Cu$_{3}$Sn (Pmmn, #59), -1.6% biaxial strain parallel to (001) | MACE-MPA-0 (machine-learned potential) | energy relative to the unstrained cell 3.193 meV/atom | mean in-plane stress, positive in tension -2.230 GPa
Fe$_{7}$Ni (Im$\bar{3}$m, #229), +3% [110] uniaxial strain | EAM (force field) | energy relative to the unstrained cell 6.472 meV/atom | uniaxial stress, positive in tension 5.983 GPa
Si$_{2}$CGe (Cm, #8), -1% biaxial strain parallel to (001) | rVV10 (remark: doubtful) | energy relative to the unstrained cell 0.547 meV/atom
ordered Sn$_{0.375}$Si$_{0.625}$ (R3m, #160), -1% biaxial strain parallel to (0001) | PET-OMat-S (machine-learned potential) | energy relative to the unstrained cell 2.316 meV/atom | mean in-plane stress, positive in tension -1.435 GPa
In$_{2}$AlP$_{2}$As (P3m1, #156), -1.5% biaxial strain parallel to (0001) | SevenNet-0 (machine-learned potential) | energy relative to the unstrained cell 4.140 meV/atom | mean in-plane stress, positive in tension -1.760 GPa
ordered Hf$_{0.75}$Zr$_{0.25}$O$_{2}$ (I$\bar{4}$2m, #121), +2% [001] uniaxial strain | PET-MAD-S 1.6 (machine-learned potential) | energy relative to the unstrained cell 4.045 meV/atom | uniaxial stress, positive in tension 5.552 GPa
ordered Sn$_{0.25}$Ge$_{0.5}$Si$_{0.25}$ (Cm, #8), -1.5% [100] uniaxial strain | GFN1-xTB (tight binding) | energy relative to the unstrained cell 1.670 meV/atom | uniaxial stress, positive in tension -1.366 GPa
ordered In$_{1.5}$Al$_{0.5}$O$_{3}$ (R3, #146), -0.75% [1$\bar{1}$00] uniaxial strain | SevenNet-0 (machine-learned potential) | energy relative to the unstrained cell 0.397 meV/atom | uniaxial stress, positive in tension -1.416 GPa
Fe$_{2}$CoNi (P4/mmm, #123), +1% biaxial strain in (001), no Poisson relaxation | PET-OMat-S (machine-learned potential) | energy relative to the unstrained cell 1.421 meV/atom | mean in-plane stress, positive in tension 1.390 GPa
Ca$_{2}$In (Pnma, #62), +2% biaxial strain in (001), no Poisson relaxation | PET-OMAD-S (machine-learned potential) | energy relative to the unstrained cell 5.118 meV/atom | mean in-plane stress, positive in tension 1.272 GPa
ordered Ge$_{0.75}$Si$_{0.25}$ (R$\bar{3}$m, #166), +1.5% shear, axes [11$\bar{2}$0] and [1$\bar{1}$00] | DFT-PBE | energy relative to the unstrained cell 0.879 meV/atom | shear stress 0.820 GPa
8H-SiC, -0.5% [1$\bar{1}$00] uniaxial strain | DFT-PBE | energy relative to the unstrained cell 0.387 meV/atom | uniaxial stress, positive in tension -2.300 GPa
Cu$_{6}$Al$_{5}$ (C2/c, #15), +2% biaxial strain parallel to (001) | EAM (force field) | energy relative to the unstrained cell 4.943 meV/atom | mean in-plane stress, positive in tension 2.499 GPa
InGaAl2Se6 (R3), +1.2% biaxial strain in the (0001) plane | PET-OMat-S (machine-learned potential) | energy relative to the unstrained cell 2.668 meV/atom | mean in-plane stress, positive in tension 1.539 GPa
ordered GaTe$_{0.25}$Se$_{0.25}$S$_{0.5}$ (P3m1, #156), -1% [1$\bar{1}$00] uniaxial strain | optB88-vdW | energy relative to the unstrained cell 0.523 meV/atom | uniaxial stress, positive in tension -0.716 GPa
RuCo3Si4 (R3), -4.5% uniaxial strain along [1-100] | DFT-PBEsol (remark: doubtful) | energy relative to the unstrained cell 22.98 meV/atom
CoNiSi$_{2}$ (P4/mmm, #123), -1.2% biaxial strain parallel to (100) | PET-OMat-S (machine-learned potential) | energy relative to the unstrained cell 0.898 meV/atom | mean in-plane stress, positive in tension -1.021 GPa
HfPtS$_{4}$ (P2/m, #10), +2% [100] uniaxial strain | MACE-MPA-0+D3(BJ) (machine-learned potential) | energy relative to the unstrained cell 1.266 meV/atom | uniaxial stress, positive in tension 1.001 GPa
NbP (I41md), +1.5% biaxial strain in the (100) plane, other dimensions held | DFT-PBEsol | energy relative to the unstrained cell 8.913 meV/atom | mean in-plane stress, positive in tension 6.322 GPa
MgGeO$_{3}$ (Cm, #8), +4.5% shear, axes [010] and [100] | rigid-ion Morse (force field) | energy relative to the unstrained cell 4.887 meV/atom | shear stress 3.192 GPa
InVC$_{2}$ (P3m1, #156), ε = +2% along [0001], all other strain components zero | PET-MAD-S 1.6 (machine-learned potential) | energy relative to the unstrained cell 3.363 meV/atom | uniaxial stress, positive in tension 3.903 GPa
In$_{2}$O$_{3}$ (C2/m, #12), -2% biaxial strain parallel to (100) | DFT-PBEsol | energy relative to the unstrained cell 8.777 meV/atom | mean in-plane stress, positive in tension -5.216 GPa
high quartz (SiO$_{2}$), +1.5% biaxial strain parallel to (0001) | BKS (force field) | energy relative to the unstrained cell 2.992 meV/atom | mean in-plane stress, positive in tension 2.314 GPa
CoAuNi2Si4 (Pm), -3% biaxial strain in the (001) plane, other dimensions held | GFN1-xTB (tight binding) (remark: doubtful: it relaxed to a cell whose proportions differ from the given one's by over 8%) | energy relative to the unstrained cell 21.02 meV/atom | mean in-plane stress, positive in tension -8.715 GPa